Calculations on Co on Nb's site in NbSi2 in P6222 with optB86b-vdW on r²SCAN geometries yield a Co magnetic moment of 0 μ_B.
With optB88-vdW//rev-vdW-DF2, we obtain for scission of surface-bound Rh(CH2CHCH2)(CO)2 into surface-bound Rh(CO)2 and CH2CHCH2 on Rh(211) predosed with H to 11.2 atoms/nm² (supercell area of 1.07 nm²) (remark: the same calculation in rev-vdW-DF2 missed its lab check on clean surfaces' barriers; it binds differently on the clean surface; the clean surface's value is doubtful) a ΔE_TS relative to the clean surface (gas-phase reference for both) of 1.43 eV.
With B3LYP-D4/C-PCM, we obtain for the third transition state in the aqueous cleavage of the Si-N bond of Si(OSiH3)2(NH2)-NHSiH3 (a cluster model of silicon oxynitride) by HF with HCl (3 further explicit waters, etchant at 1 mol/L, its parts already together, associative path; at this point: Si-O forms) a Si–N distance to the leaving group of 1.921 Å, an unsigned wavenumber of the imaginary mode of 83 1/cm, a length of the forming Si–O bond of 2.876 Å and an angle between the forming bond and the leaving-group bond of 95 °.
With DD-r²SCAN + one-dimensional multiphonon theory with HSE06 coupling, we obtain for S on Ge's site next to interstitial F in diamond-cubic Ge in Fd-3m (net spin 1 μB at charge 0 and 0 μB at charge -1) (remark: one charge is never the lowest (negative U); it has rearranged away from the named sites; one vibration describes it poorly; such values missed their lab check badly, and real capture can be far faster) an electron capture cross-section σ_n at 300 K via direct multiphonon emission, defect charge q = 0 before capture of 7.6e-16 cm².
With r²SCAN+rVV10, we obtain for an O atom (bonded to C and Ti; accepting an H bond from N; one of 4 alike) of intact adsorbed Ti(OMe)4 on β-Si3N4(0001) surface with 6.0 NH2 and 6.0 NH groups per nm² (adsorbate coverage of 0.67 per nm²) an O–C bond length of 1.41 Å, an O–Ti bond length of 1.87 Å, an accepted H-bond length (H···acceptor, N donor) of 2.01 Å and a height h above the top non-H atom of the adsorbate-free slab of 1.6 Å.
With HSE06, we obtain for a Sr dopant on a Hf site next to a Sr dopant on a Hf site (Sr_Hf–Sr_Hf) in HfO2 (hafnium oxide) in Pca21 (most stable geometry for each charge state) (remark: not checked against measurements) a ΔV_rel (q = -1, E_F = E_V) of 27.9 Å³ and a charge-state -1 relaxation volume, Fermi level pinned to the conduction band edge of 26.5 Å³.
With r²SCAN+rVV10, we obtain for perovskite-type BaTiO3 containing 4 K on Ba sites and 4 Ta on Ti sites per 8 formula units (one SQS supercell, zero stress, Cc symmetry, a_pc ≤ b_pc ≤ c_pc) (remark: not checked against measurements) an a-axis length of 3.988 Å, a unit-cell edge length b of 4.011 Å, a c lattice parameter of 4.011 Å, a formula unit volume V_fu of 64.16 Å³, an average bond angle at the anions bridging octahedra of 175.5 ° and a maximum deviation of the cell angles from 90° of 0.1 °.
Calculations on NF3 over W(110) half covered by a (2×1) O adlayer in threefold hollows (0.88 intact molecules per nm²) with rev-vdW-DF2 (remark: not checked against measurements; at best metastable, as a reacted form is lower in r2SCAN+rVV10) yield an E_ads (negative for stable adsorption) of -0.19 eV.
Calculations on F at the Σ5(001) twist GB in fcc Ir (taking the place of iridium atoms, 2.71 solute atoms per square nanometre) with r²SCAN + Landauer transport (remark: this method missed its lab check on pure metals' clean boundaries; the solute changed the boundary's structure; may not be converged) yield an increase in resistance-area product over the clean boundary of 0.152 fΩ m², a specific resistance of 0.756 fΩ m², an average reflection probability R of 60.5 % and a G/A (Landauer) of 0.8001 ×10¹⁵ S/m².
With HSE06, we obtain for a germanium vacancy close to the interface between SiO2 and Si0.5Ge0.5(001) strained to the Si lattice constant (6.4 Å from interface 1 on the Si0.5Ge0.5 side, at a site with 2 Ge and 2 Si nearest neighbours) (remark: one site in one model; this method missed its lab check) an A_iso(29Si) of the atom with the highest spin population, q = -3 of -354.1 MHz.
Calculations on gaseous MoF5(NiPr2) (name: (diisopropylamido)pentafluoromolybdenum) with binary-encounter-Bethe (BEB) theory on Hartree-Fock orbitals with an ωB97M-V threshold (remark: not checked against measurements) yield a ⟨σ_ion v⟩ for Maxwellian electrons at kT_e = 2 eV of 1.5e-16 m³/s, a ⟨σ_ion v⟩ for Maxwellian electrons at kT_e = 3 eV of 1.7e-15 m³/s, a ⟨σ_ion v⟩ for Maxwellian electrons at kT_e = 5 eV of 1.6e-14 m³/s and a ⟨σ_ion v⟩ for Maxwellian electrons at kT_e = 10 eV of 1.1e-13 m³/s.
Calculations on the elementary step Si2H6* → SiH3SiH2* + H* on the Ru(10-15) surface precovered by 2.4 Me-amd nm⁻² (1.69 nm² cell, Me-amd: N,N'-dimethylacetamidinate) with rev-vdW-DF2 (remark: this method missed its lab check on clean surfaces' barriers; an adsorbate has partly split; an adsorbed state may be short-lived; it may split as it lands) yield a transition-state energy relative to the adsorbed reactant of 0.05 eV.
With PBEsol on HSE06 geometries, we obtain for an Al dopant on a Si site next to a B dopant on a Si site (Al_Si–B_Si) in HfSiO4 in I41/amd (charge -1, spin 1/2, about Cs symmetry, nucleus: Hf with 8 O at 2.07 to 2.31 Å, 2.31 Å from the atom with the most spin) (remark: the isotropic part lacks core polarization) an A_iso(¹⁷⁷Hf) of -9.26 MHz and a ¹⁷⁷Hf dipolar HFC A_dip (A∥ = A_iso + 2A_dip) of -0.41 MHz.
Calculations on Ta(NtBu)(NEt2)3 adsorbed on fluorinated bixbyite In2O3(111), with 3.4 bridging F per nm² (coverage 0.56 per nm², intact) with HSE06-D3//r²SCAN+rVV10 (remark: not checked against measurements; a bond of the surface opens) yield an E_ads (negative for stable adsorption) of -1.80 eV.
With PBEsol, we obtain for Mn-for-Ni substitution at the Σ7 (321)[-111] STGB of CsCl-type NiAl (one solute per 0.92 nm² of boundary area) (remark: not checked against measurements) a Δ(2γ_int) per solute atom in the Rice-Wang model, solute in the as-cleaved position (negative = embrittling) of 0.13 eV.
With RPBE on r²SCAN geometries, we obtain for Ca on Hf's site in HfC in Fm-3m (rich limits set by the pure elements or spontaneous vacancies, ignoring other compounds) (remark: not checked against measurements) a solution energy of Ca under Hf-rich conditions, relative to bulk Ca of 3.61 eV and a solution energy of Ca under C-rich conditions, relative to bulk Ca of 2.49 eV.
With rev-vdW-DF2, we obtain for the reaction WO2Cl2* + Si* → WO2Cl* + SiCl* on Si-terminated tetragonal WSi2(112) precovered with 12.9 O per nm² (1.24 nm² cell) (remark: this method missed its lab check on clean surfaces' barriers; the surface itself rearranges; an adsorbed state may be short-lived; it may split as it lands; the layer rearranges into a higher form than its reference, and a lower one may exist; the barrier may be far too high, as the path may not begin at the reactant's lowest pose; may include a further rebuilding of the surface; only an estimate, as no saddle converged) an energy barrier measured from the isolated adsorbed reactants of 3.56 eV.
With DD-r²SCAN, we obtain for a F dopant on a N site next to a Mg dopant on a Ga site (F_N–Mg_Ga) in wurtzite GaN in P63mc (most stable geometry for each charge state) (remark: not checked against measurements) a ΔV_rel (q = +1, E_F = E_V) of 6.9 Å³, a charge-state +1 relaxation volume, Fermi level pinned to the conduction band edge of 12.9 Å³, a ∂E^f/∂ε_biax, (001) plane, tensile ε > 0, q = +1, E_F = VBM of -175 meV/%, a dE_f/dε for uniaxial stress ∥ [100] (ε > 0 in tension, q = +1, E_F = E_VBM, min. over orientations) of -68 meV/% and a max ∂E_form/∂ε for [100] uniaxial stress, tension positive, maximum taken over orientations, charge state q = +1, ε_F = VBM of -54 meV/%.
Calculations on rs-GaN with 4.17 cation% Li and 8.33 cation% Ti (fully relaxed Ga42Ti4Li2N48 supercell, one special quasi-random structure) with r²SCAN (remark: not checked against measurements) yield a cell length a of 4.226 Å.
Calculations on Sr on La's site next to Sr on La's site in rhombohedral LaAlO3 in R-3c (in its lowest form at each charge) with HSE06 (remark: rough, as the host's stress is far from linear; depends on the cell's size; not checked against measurements) yield a relaxation volume of the defect with charge 0 of 5.7 Å³, a rate of change of formation energy with (001) in-plane biaxial tensile strain at charge 0 of 12 meV/%, a minimum ∂E_form/∂ε over orientations, uniaxial tension along [100] with lateral relaxation, charge state 0 of -45 meV/% and a dE_f/dε for uniaxial stress ∥ [100] (ε > 0 in tension, q = 0, max. over orientations) of 33 meV/%.
With r²SCAN, we obtain for a suspended (110)-oriented film, 0.24 nm in thickness, of intermetallic ScAl in Pm-3m (thickness of 1 atomic plane) (remark: the relaxation wasn't fully converged; magnetic here, unlike the bulk, perhaps spuriously) a maximum atomic magnetic moment of 0.24 μ_B, a minimum atomic magnetic moment m_min (negative when opposite to the largest moment) of 0.01 μ_B and a sum of local magnetic moments per 2-atom cell of 0.25 μ_B.
Calculations on an Y dopant on a Zr site next to an Y dopant on a Zr site (Y_Zr–Y_Zr) in ordered Hf0.5Zr0.5O2 in Pc (polar orthorhombic phase, Hf and Zr in alternate (001) planes, charge 0, atom: O with 1 Hf at 1.99 Å and 2 Y at 2.11 to 2.21 Å, 2.1 Å from the defect) with HSE06 ΔSCF on r²SCAN geometries (remark: such values missed their lab check) yield an oxygen 1s core-electron binding energy minus its value at the same site in the defect-free lattice of -0.77 eV and an O 1s core-level shift with respect to the site-averaged pristine bulk value of -1.00 eV.
Calculations on gaseous HfC10H27N3Si in the saturated vapor over solid Hf2(C6H15NSi)2(NMe2)4 (C6H15NSi has SMILES CC(C)(C)[Si](C)(C)[N-2]) (P21/c molecular crystal with 2 formula units in the primitive unit cell) with rev-vdW-DF2 (remark: this method missed its lab check on differences between like compounds; melting and decomposition are ignored; this method overstates metal-organics' vapor pressures, on average over tenfold; this functional's sublimation energies depend on the pseudopotentials) yield a molar fraction at a saturation vapour pressure of 1 Torr of 1.4e-25.
Calculations on an O atom (bonded to 1 In and 3 Zn; 2.93 Å from the defect) at an O vacancy (charge 0; the missing O was bonded to 2 In and 2 Zn; nearest metals Zn at 1.7 Å, In at 1.9 Å, In at 2.3 Å, Zn at 2.3 Å and Zn at 2.9 Å) in amorphous In-Zn oxide (In:Zn = 1:5) with LAK on r²SCAN geometries (remark: such values missed their lab check; a learned potential made the glass; it may ionize in a larger cell) yield a ¹⁷O quadrupole coupling constant (C_Q) of -1.83 MHz.